Calculated properties

Calculations on the Sn_Ge-V_Si complex in zinc blende Si₀.₅Ge₀.₅ (an ordered alloy, charge -1, spin 1/2, about Cs symmetry, nucleus: Ge with 3 Si at 2.39 to 2.45 Å and 1 Sn at 3.02 Å, with the most spin, mean of 2 alike) with DD-PBE0 on HSE06 geometries (remark: sensitive to the k-mesh) yield a Voronoi atomic spin population ρ of 0.151 electrons.

With HSE06 on r²SCAN geometries, we obtain for GaN (P63mc) with Sb on 6.25% of the N sites (2.7×10²¹ cm⁻³) (periodic array of neutral dopants, at the undoped r2SCAN lattice, no spin-orbit coupling) (remark: not checked against measurements) a ΔE_CBM (doped minus undoped, host cores aligned) of -0.111 eV, a spectral weight retained by the conduction band edge of 77 % and a fraction of the conduction band edge state on antimony of 0.8 %.

With DFT-r2SCAN, we obtain for amorphous Ru₇₂B₂₈ with one Ru atom replaced by Sb (average over sites) (remark: not checked against measurements; a learned potential made the glass) a substitutional formation energy referenced to bulk Sb and bulk Ru of 0.72 eV.

Calculations on the Mn_Pt defect in Al₂Pt [Fm3̄m] (element-rich limits at μ_i = μ_i(pure element) or where a vacancy formation energy reaches zero, other compounds neglected) with PBEsol on r²SCAN geometries (remark: not checked against measurements) yield a defect formation energy of dissolved Mn, Pt-rich chemical potentials, bulk Mn reference of 3.37 eV and a defect formation energy of dissolved Mn, Al-rich chemical potentials, bulk Mn reference of 0.78 eV.